Computed values

The neutral point defect V_{I} (4-fold site) in CsCu₂I₃ (Cmcm, orthorhombic) (supercell size: 24 atoms) was studied in HSE, where its computed widest gap in the density of states around EF equals 1.787 eV, its computed HOMO-LUMO gap equals 0.763 eV, its net spin magnetization integrated over the cell equals 1 μB and its maximum local spin moment equals 0.073 μB.
Cd3ZnS4 (P-43m) was studied in PBE+D3(BJ), where its computed widest gap in the density of states around EF equals 1.595 eV and its computed HOMO-LUMO gap equals 1.595 eV.
I substituting for S (site 2 of 4) in W3S4Se2 (P3m1) (1 in 16) was studied in GGA-PBEsol, where its computed widest gap in the density of states around EF equals 0.437 eV and its computed HOMO-LUMO gap equals 0.000 eV.
Within GGA-PBEsol, InAl₅N₆ (P3m1, trigonal) is found to have a computed widest gap in the density of states around EF of 1.439 eV and a computed HOMO-LUMO gap of 1.439 eV.
The neutral point defect P_{Ga} (site 1 of 2) in Ga₂AlP₃ (P3m1, trigonal) (supercell size: 24 atoms) was studied in GGA-PBEsol, where its computed widest gap in the density of states around EF equals 0.227 eV and its computed HOMO-LUMO gap equals 0.000 eV.
Experimentally, Si0.5Ge0.5 (alloy, amorphous) has an optical gap of 1.45 eV (film, hydrogenated a-Si,Ge:H, about 50 at.% Ge, glow discharge, Tauc plot). A neutral Ge-on-Si antisite in SiGe (R-3m) (64-atom cell) was studied in PBE0, where its computed widest gap in the density of states around EF equals 1.780 eV and its computed HOMO-LUMO gap equals 1.780 eV.
Pb₂HfTiO₆ (P4mm, tetragonal) was studied in r²SCAN, where its computed widest gap in the density of states around EF equals 2.851 eV and its computed HOMO-LUMO gap equals 2.851 eV.
In experiments on undoped AlN (wurtzite, P63mc), the band gap is 6.2 eV (298 K). In substituting for Al in wurtzite AlN (P63mc) (1 in 18) was studied in HSE06@PBE, where its computed widest gap in the density of states around EF equals 5.044 eV and its computed HOMO-LUMO gap equals 5.044 eV.
Within GGA-PBEsol, the point defect P_{C} in zinc blende germanium carbide (1 out of 16) is found to have a computed widest gap in the density of states around EF of 1.040 eV and a computed HOMO-LUMO gap of 0.000 eV.
Within HSE, Sc₂Ge₂Te₅ (P3̄m1, trigonal) is found to have a computed widest gap in the density of states around EF of 1.030 eV and a computed HOMO-LUMO gap of 1.030 eV.
Within PBE+D3, the point defect Pb_{Al} in AlIn₃S₆ (R3, rhombohedral) (1 out of 4) (remark: doubtful: the moment doesn't fit the electron count, so bands are partly filled on this k-mesh) is found to have a computed widest gap in the density of states around EF of 0.488 eV and a computed HOMO-LUMO gap of 0.000 eV.
As measured, undoped Al2O3 (θ, C2/m) has a band gap of 7.4 eV. The point defect N_{O} (site 2 of 3) in theta-alumina (1 out of 18) was studied in PBE+D3, where its computed widest gap in the density of states around EF equals 2.619 eV and its computed HOMO-LUMO gap equals 1.784 eV.
Within AM05, the point defect Se_{As} (site 3 of 3) in Al₅PAs₃Sb (R3m, rhombohedral) (1 out of 12) is found to have a computed widest gap in the density of states around EF of 0.249 eV and a computed HOMO-LUMO gap of 0.000 eV.
The point defect Pb_{Sc} (site 1 of 2) in Sc₃In₂N₅ (C2/m, monoclinic) (1 out of 9) was studied in GGA-PBE, where its computed widest gap in the density of states around EF equals 0.900 eV and its computed HOMO-LUMO gap equals 0.000 eV.
Within r²SCAN, a freestanding sheet of zirconium disulfide (+1% in-plane biaxial strain) is found to have a computed widest gap in the density of states around EF of 1.662 eV and a computed HOMO-LUMO gap of 1.662 eV.
Within HSE06@PBE, Pb₆S₅Se (P2/m, monoclinic) is found to have a computed widest gap in the density of states around EF of 0.740 eV and a computed HOMO-LUMO gap of 0.740 eV.